Simulation summary

When CdZn2In2O6 (R3m, no. 160) ((11-20) plane strained biaxially by +1.5%) is calculated with HSE06, the computed Eg^dir is 1.957 eV, the E_strain is 3.513 meV/atom and the average in-plane stress (tensile positive) is 2.799 GPa.